Calculated properties

When a sheet of Ge2SbScSe5 is calculated with rev-vdW-DF2 (remark: doubtful), the ionisation energy is 5.10 eV.
When a two-dimensional structure of WS2 (bilayer, parallel stacking, S over S) is calculated with RPBE, the ionisation energy is 5.44 eV.